DFT results

We ran HSE06 on MgCoSc2SbI4 (P3m1) and found that its calculated lowest direct bandgap is 1.46 eV and its calculated E_g^SOC is 1.14 eV. We ran r²SCAN on Ni6Cu12O (P21/m) and found that its shear modulus of elasticity is 55 GPa and its Young's modulus is 147 GPa. We ran PBEsol on the (100) surface of W3NiGa2C (Fd-3m) (no spin) and found that its workfunction is 4.16 eV. We ran r²SCAN on LaAu2HgCd8 (I41/amd) and found that its formation energy is -0.26 eV atom⁻¹. We ran r²SCAN on K4Ba4Bi4HfSn3O24 (Fmmm) and found that its magnetic moment per atom is 0.00 Bohr magnetons per atom. When V_N^{0} in Hf3GaN (Cmcm) is calculated with r²SCAN, the vacancy-induced Δμ_tot is 0.00 μB. When Mg2Cu3Ga (P4132) is calculated with r²SCAN, the average volume per atom is 14.5 Å3/atom. When CsTa8Si2Te8 (P4/m) is calculated with r²SCAN, the average volume per atom is 28.1 Å3/atom. We ran DD-r²SCANH on SiC (P-3m1) and found that its calculated energy band gap is 2.75 eV. As measured, SiC (α, P63mc) has a band gap of 3.03 eV (0 K, indirect). We ran r²SCAN+rVV10 on a Pt4Ge(01-11) slab (P3m1) and found that its surface energy γ is 1.22 J/m². We ran r²SCAN on a PaMnRu2(21-31) slab (R-3m) and found that its surface energy γ is 1.58 J/m². We ran r²SCAN on the (210) face of KHfO(AsO4) (Pna21) and found that its surface energy γ is 1.04 J/m².